- Mn substituting for Co at the Σ11 (113)[1-10] symmetric tilt grain boundary in fluorite CoSi2, 1.07 solute atoms per nm²: DFT (PBEsol) (remark: the functionals differ on the solute's moment) magnetic moment of the Mn solute 0.93 μB
- manganese substituted for silicon at the (110) twin boundary in MnP-structured NiSi, 2.94 solute atoms per nm²: DFT (PBEsol) magnetic moment of the Mn solute 3.30 μB
- Mn solute at the Σ9 (221)[1-10] STGB in fcc Ir, substituting for Ir, 4.51 solute atoms per nm²: DFT (PBEsol) magnetic moment of the Mn solute 2.84 μB
- Mn at the Σ7 (111) twist grain boundary in fcc Cu, substituting for Cu, 2.58 solute atoms per nm²: DFT-LDA (remark: the solute changed the boundary's structure) magnetic moment of the Mn solute 3.38 μB
- Mn impurity at the hcp Ru (10-13)[1-210] symmetric tilt GB, substituting for Ru, 4.5 solute atoms per nm²: DFT-LDA magnetic moment of the Mn solute 1.72 μB
- Mn on the Al site at the Σ5 (310)[001] symmetric tilt grain boundary of L1_2 Al3Sc, 1.89 solute atoms per nm²: DFT (PBEsol) magnetic moment of the Mn solute 2.17 μB
- Mn substituting for Cu at the (101)[010] symmetric tilt grain boundary in θ-CuAl2, 4.34 solute atoms per nm²: DFT-LDA (remark: a lower structure of the clean boundary exists; the solute's site lies off the boundary plane; the functionals differ on the solute's moment) magnetic moment of the Mn solute 1.15 μB
- Mn at the Σ11 (113)[1-10] symmetric tilt grain boundary in fcc Rh, substituting for Rh, 8.35 solute atoms per nm²: DFT-LDA magnetic moment of the Mn solute 2.65 μB
- RuAl (CsCl prototype) with Al replaced by Mn at the Σ5 [001](310) STGB, 1.18 solute atoms per nm²: DFT (PBEsol) magnetic moment of the Mn solute 3.14 μB
- Σ3 (111) symmetric tilt grain boundary about the [1-10] axis in CsCl-type NiAl, with Mn substituting for Al, 3.52 solute atoms per nm²: DFT (PBEsol) magnetic moment of the Mn solute 3.45 μB
- symmetric [1-10] tilt boundary Σ19 (116) with Mn solute in its core in body-centred cubic Mo, substituting for Mo, 3.27 solute atoms per nm²: DFT (r2SCAN) (remark: the functionals differ on the solute's moment) magnetic moment of the Mn solute 2.14 μB
- substitutional Mn on the Mo site at the (112)[1-10] symmetric tilt grain boundary of C11b MoSi2, 2.44 solute atoms per nm²: DFT-LDA (remark: the functionals differ on the solute's moment) magnetic moment of the Mn solute 0.41 μB